| Formula | Symmetry | Case | Functional | Remark | Result | experiment |
|---|---|---|---|---|---|---|
| Cu2Al | P21/m | - | PET-OMAD-S (machine-learned potential) | - | lowest zone-centre optic mode frequency (negative when imaginary) 56.26 cm-1 | - |
| Hf3C2 | P-3m1, trigonal | - | DFT (PBEsol) | - | average DOS within approximately ±0.2 eV of the Fermi level 0.474 states/eV per atom | - |
| WAlO4 | Cmmm, orthorhombic | (010)-plane biaxial strain: +1.2% | rSCAN | - | calculated band gap 0.0 eV | - |
| TaRhNi2 | P4/mmm | - | WC | - | average DOS within approximately ±0.2 eV of the Fermi level 0.354 states/eV per atom; mean Fermi speed 2.522 10⁵ m/s | - |
| HfZrTaNb5S12 | P1 | - | DFT-LDA | doubtful | hole effective mass (harmonic mean over directions) 4.972 m_e | - |
| Cs3VO4 (cesium orthovanadate) | I-42m, tetragonal | - | r2SCANh | - | calculated direct gap E_g,dir 4.509 eV | - |
| AuPd3 | Pmm2, orthorhombic | - | HSE12s | - | average DOS within approximately ±0.2 eV of the Fermi level 0.892 states/eV per atom; mean Fermi speed 3.525 10⁵ m/s | - |
| Y4C3 | I-43d, cubic | - | HLE16 | - | electron effective mass 0.27 m_e | - |
| CsBC | P63/mmc | - | DFT (r2SCAN) | - | E_form 0.7 eV/atom | - |
| BaBi2S3O3 | Cm | - | DFT (PBEsol) | - | Debye temperature Θ_D from the average sound velocity 204.5 K | - |
| Cl (chlorine) | I4/m, tetragonal | - | HSE06+D3 | - | mean NN distance 1.971 Å; length of lattice vector a 11.98 Å; c-axis length 4.021 Å; average first-shell bond length around the Cl site 1.971 Å | - |
| zinc-blende boron nitride | - | uniaxial strain ∥ [111]: -0.5% | HSE06+BSE | - | refractive index at 589 nm including excitonic effects 2.241 | unstrained BN (zincblende, F-43m): refractive index = 2.117 (nominally at 540-590 nm) |
| Cu4Zn2Si2SeS7 | Pm, monoclinic | - | r2SCAN+rVV10+SOC | doubtful | hole effective mass (harmonic mean over directions) 0.790 m_e | - |
| Ga2AlAs3 | I-4m2, tetragonal | P = 0.5 GPa | hybrid DFT (HSE06) | - | calculated band gap 1.8 eV | - |
| Ti3AuN | Pm-3m | +1% biaxial strain in the (001) plane | PET-OMat-S (machine-learned potential) | without LO-TO splitting | highest phonon wavenumber at q = 0 (without LO–TO splitting) 654 cm-1 | - |
| ZrVRu2 | P4/mmm, tetragonal | - | DFT (PBEsol) | - | lowest zone-centre optic mode frequency (negative when imaginary) 99.75 cm-1 | - |
| Ba2GaAl | R3m | +4.5% biaxial strain in the (0001) plane | mBEEF | doubtful | mean Fermi speed 2.503 10⁵ m/s | - |
| In2Ga2AlP5 | R3m, rhombohedral | - | HSE12 | - | calculated band gap 2.0 eV | - |
| Zr2MoPd | P4/mmm, tetragonal | - | DFT-LDA | - | mean atomic volume 17 A^3/atom | - |
| Ca3AsIBr2 | P4/mmm, tetragonal | - | DFT (r2SCAN) | - | length of lattice vector a 6.103 Å; c-axis length 5.888 Å; D_calc 3.648 g cm⁻³; mean NN distance 2.959 Å | - |
| Mo3Rh | Pm-3n, cubic | - | TM | - | average DOS within approximately ±0.2 eV of the Fermi level 1.329 states/eV per atom | - |
| RbLuO2 | P6_3/mmc, hexagonal | - | PBEsol0 | - | calculated direct gap E_g,dir 5.753 eV | - |
| Ga3InS6 | R3, rhombohedral | - | SCAN+rVV10 | - | hole effective mass (harmonic mean over directions) 0.605 m_e | - |
| Sr2PtAu | P4/mmm | - | SCAN | - | calculated band gap 0.0 eV | - |
| double perovskite LiLa2NbO6 | - | under +1.5% shear between [001] and [010] | hybrid DFT (HSE06) | - | mean NN distance 2.076 Å; minimum distance from Li to its nearest neighbors 2.150 Å; largest Li–ligand distance in the first coordination shell 2.224 Å | - |
| PtHgF6 | R-3, rhombohedral | - | PET-OMat-S (machine-learned potential) | - | mean atomic volume 15 A^3/atom | - |
| SiGe9 | I-4m2, tetragonal | - | DFT (PBEsol) | - | calculated band gap 0.2 eV | - |
| Na2PdH6 | Fm-3m | +3% uniaxial strain along [001] | optB88-vdW | - | strain energy 0.638 meV atom⁻¹; axial stress under uniaxial loading (tensile positive) 1.097 GPa | - |
| HgBe4S5 | I-4m2, tetragonal | uniaxial strain ∥ [110]: -2% | DFT (PBEsol) | without LO-TO splitting | highest phonon wavenumber at q = 0 (without LO–TO splitting) 641 cm-1 | - |
| Ag4Al | Cmmm, orthorhombic | - | PET-OMat-S (machine-learned potential) | - | mean atomic volume 19 A^3/atom | - |
| Cd2Sn2S3Se | Cm, monoclinic | - | DFT (PBEsol) | doubtful | electron effective mass 0.62 m_e | - |
| Cd3HgZn2Te6 | P3m1, trigonal | - | MVS | - | electron effective mass 0.16 m_e | - |